Q: What does DFT (PBEsol) give for the band of the bend of CH bonded to two C (the 5th highest in wavenumber of 7 such; 2 modes per cell) at the reacting site after the step Si-H* + CoCp2 → Si-C5H5* + CoH(C5H5) on (2×1)-reconstructed Si(100) surface with each dimer atom capped by a single H (1.2 nm² supercell) (remark: not checked against measurements; the product may have lower forms; rough, from few k-points)?
A: The I$_{IR}$ per cell (in-plane, x + y) is 110 km/mol.

Task: estimate the DFT (PBEsol) result for the band of the Hf-N stretch of NH2 bonded to Hf (the higher in wavenumber of 2 such; one mode per cell) at the reacting site after the step N-HfCl2(NH2)* + NH3 → N-HfCl(NH2)2* + HCl (earlier: HfCl4 binds at N-H and loses Cl as HCl, then NH3 replaces the grafted group's Cl with NH2, releasing HCl) on β-Si3N4(0001) with 6.0 NH2 and 6.0 NH per nm² (1.5 nm² cell) (remark: not checked against measurements; the product may have lower forms; less sure, as it couples to atoms that were held; rough, from few k-points).
Answer: I$_{IR}$ per cell (in-plane, x + y) 330 km/mol

Task: estimate the r²SCAN+rVV10 result for the band of the Si-O stretch of OH bonded to Si (mixed with the bend of OH bonded to Si; motion of the slab's own bonds; the lower in wavenumber of 2 such; one mode per cell) at the reacting site after the step O-H* + SiCl4 → O-SiCl3* + HCl on amorphous SiO$_2$ with 4.1 OH/nm² (1.5 nm² supercell) (remark: not checked against measurements; one small patch, and a learned potential made the glass; the product may have lower forms).
Answer: IR intensity per cell with the field normal to the surface 65 km/mol

Q: What does DFT (PBEsol) give for the band of the umbrella of CH3 bonded to O (mixed with the antisymmetric deformation of CH3 bonded to O; 2 modes per cell) at the reacting site after the step O-H* + SiPh(OMe)3 → O-SiPh(OMe)2* + MeOH on hydroxyl-terminated α-Al$_2$O$_3$(0001) (15.3 μ-OH/nm²) (1.4 nm² supercell) (remark: not checked against measurements; the product may have lower forms; rough, from few k-points)?
A: The I$_{IR}$ per cell (in-plane, x + y) is 6.3 km/mol.

Q: What does DFT (PBEsol) give for the band of the antisymmetric deformation of CH3 bonded to N (mixed with the umbrella of CH3 bonded to N; the higher in wavenumber of 2 such; 2 modes per cell) at the reacting site after the step SiMe3* → SiMe2* + Me* (earlier: SiMe3(NMe2) dissociates at its bond to NMe2) on bare Ru(0001) (1.0 nm² cell) (remark: not checked against measurements; the product may have lower forms)?
A: The IR intensity per cell with the field normal to the surface is 4.5 km/mol.

Q: What does r²SCAN+rVV10 give for the band of the Ga-O stretch of OH bonded to Ga (the lower in wavenumber of 2 such; one mode per cell) at the reacting site before the step O-GaMe2* + H2O → O-GaMe(OH)* + CH4 (earlier: GaMe3 binds at O-H and loses Me as CH4) on amorphous InGaZnO4 with 6.9 OH per nm² (1.2 nm² cell) (remark: not checked against measurements; one small patch, and a learned potential made the glass)?
A: The IR intensity per cell with the field normal to the surface is 12 km/mol.

Q: What does rev-vdW-DF2 give for the band of the bend of CH bonded to two C and Mo (mixed with the bend of CH bonded to two C and two Mo; the 2nd highest in wavenumber of 6 such; one mode per cell) at the reacting site after the step aniline → NHPh* + H* (aniline dissociates at a bond to H) on bare Mo(110) (1.1 nm² cell) (remark: not checked against measurements; the product may have lower forms)?
A: The IR intensity per cell with the field normal to the surface is 0.1 km/mol.

Task: estimate the DFT (PBEsol) result for the band of the Hf-O stretch of OH bonded to three Hf (one mode per cell) at the reacting site after the step O-H* + HfCl4 → O-HfCl3* + HCl on hydroxylated monoclinic HfO2(001), with 7.6 bridging OH per nm² (1.1 nm² cell) (remark: not checked against measurements; the product may have lower forms; less sure, as it couples to atoms that were held).
Answer: IR intensity per cell with the field normal to the surface 4.1 km/mol